Within ωB97X-D3(BJ), gaseous TiF4 is found to have a dipole moment of 0.00 D.